Computed values

a learned potential (on structures that it relaxed and DFT didn't) gives barium fluosilicate (R-3m) (ion: F, by: vacancy, directions: 3) a migration barrier for F by vacancies in all three directions, by a learned potential of 1.126 eV.